First-principles data

GGA-PBEsol run on AlCoTi2 [R3m], (11-20) facet, 7.1 Å thick layer finished: work function φ = 3.70 eV
r²SCAN+rVV10 run on Cu4Ni3 [C2/m] finished: ΔE_f = 0.13 eV per atom
r²SCAN run on Sn9Y2Mg [P4/mmm] finished: density of states within about 0.4 eV of the Fermi energy = 0.452 states/eV per atom
GGA-PBEsol run on In3Pt12Zr [P4/mmm], substitutional Al impurity at the In site (site 2 of 2), 1 of 6 replaced finished: density of states within about 0.4 eV of the Fermi energy = 0.567 states/eV per atom
HSE run on AuAlS2 [R-3m], neutral Au vacancy, 64-atom cell finished: calculated widest gap in the density of states around E_F = 2.407 eV, calculated energy separation between the highest filled and lowest empty states = 0.000 eV
PET-MAD-S 1.6 (machine-learned potential) run on Ni8YMg3 [R3m], substitutional Ca impurity at the Mg site (next to 4 Mg and 12 Ni), 1 of 12 replaced finished: substitutional energy = 0.12 eV
HSE run on PtPd4Bi [C2/m], Pb substituting for Bi, 1 in 6 finished: density of states within about 0.4 eV of the Fermi energy = 0.506 states/eV per atom
vdW-DF2 run on Ru5Hf4Y [P4/mmm] finished: density of states within about 0.2 eV of the Fermi energy = 0.253 states/eV per atom
SG4 run on Sn2BaTe3 [P-1], (010) facet, 14.0 Å thick layer finished: electron affinity = 4.32 eV
HSE run on GaGeSb [P-3m1] finished: density of states within about 0.4 eV of the Fermi energy = 0.052 states/eV per atom
vdW-DF run on theta-tantalum nitride [P-6m2] finished: density of states within about 0.4 eV of the Fermi energy = 0.055 states/eV per atom
WC run on Zn2CuTa, (110)-oriented film, roughly 8 Å in thickness, outermost Cu sites occupied by Ni finished: density of states within about 0.2 eV of the Fermi energy = 0.525 states/eV per atom
HSE run on BeHgZnS3 [Imm2], (100) surface, 3.7 Å film finished: E_surf = 0.24 J m-2
GGA-PBEsol run on SnIr2U2 [P4/mbm], (100) facet, 3.8 Å thick layer finished: density of states within about 0.2 eV of the Fermi energy = 2.080 states/eV per atom, spin polarization P close to the Fermi level = 55.65 %, largest local magnetic moment (spin contribution) = 1.500 μ_B
r²SCAN+SOC run on SnAsTe3, substitutional Pb impurity at the As site in a sheet, 1 of 7 replaced (remark: doubtful: the cells may differ in a second way, such as a distortion that only some of them made, so their differences needn't come from the stated change) finished: density of states within about 0.4 eV of the Fermi energy = 0.411 states/eV per atom
r²SCAN run on BiCuCa [P-62m], (10-10) facet, 18.6 Å thick layer finished: density of states within about 0.2 eV of the Fermi energy = 0.023 states/eV per atom
HSE run on Ti5NbIr6 [Immm] finished: calculated E_g = 0.00 eV
r²SCAN run on AlRu3Nb2 [P4/mmm], neutral Nb-on-Ru antisite (8-fold site), 24-atom supercell, referenced to the pure elements finished: E_form = -0.26 eV
GGA-PBEsol run on InAuPt2La3Mg2 [Amm2] finished: bulk elastic modulus = 80 GPa
GGA-PBEsol run on Ni2PtCo3 [P3m1] (remark: without LO-TO splitting) finished: top zone-centre optical mode = 302 cm^-1
HSE run on Ba2GeP2 [P21/c], Cu substituting for Ge, 1 in 8 finished: calculated widest gap in the density of states around E_F = 0.862 eV, calculated energy separation between the highest filled and lowest empty states = 0.000 eV
r²SCAN run on RbGaBr6 [P1], Cl substituting for Br (site 1 of 6), 2.78% Cl finished: a-axis length = 6.382 angstrom, b lattice parameter = 6.839 angstrom, lattice constant c = 7.436 angstrom, average nearest-neighbor distance at the doped site = 2.184 angstrom, volume change per atom = -0.362 %
HISS run on Cd3ZnSn2O8 [Pm], neutral O vacancy (site 3 of 8), 28-atom cell finished: calculated energy separation between the highest filled and lowest empty states = 1.260 eV
PET-MAD-S 1.6+D3(BJ) (machine-learned potential) run on BiSF [P63mc] finished: atomic volume = 21.4 Å³ per atom